Computed values

compound; symmetry; functional; ΔHf [eV/atom]
cubic GdAg3B; Pm-3m, cubic; GGA-PBEsol; 0.09